DFT results

Compound; Symmetry; System; Functional; Seebeck coefficient at 600 K (doping 1e+21 per cm³) [μV/K]
Ge2La6MgS14; P3, #143; electron transport; HSE06 + SOC; -66